hybrid DFT (HSE06) run on sodium hafnium sulfide Na₂HfS₃ (Fddd, #70) finished: E_form = -1.6 eV/atom